First-principles data

Q: What does HSE06 give for the cerium praseodymium bromide CePrBr5 in P21/m (remark: 4f levels left out)?
A: The calculated smallest direct gap is 1.26 eV.